DFT results

Q: What does PBEsol+DMFT give for Ca2NiWO6 [P21/c]?
A: The largest screened d-shell local moment in the paramagnetic phase is 1.853 Bohr magnetons and the max. instantaneous d moment is 1.898 Bohr magnetons.

Q: What does PBEsol+DMFT give for the Co2Al3 (10-11) surface [No. 166] (9.4 Å film)?
A: The largest screened d-shell local moment in the paramagnetic phase is 1.217 Bohr magnetons, the max. instantaneous d moment is 1.693 Bohr magnetons and the quasiparticle mass enhancement is 2.367.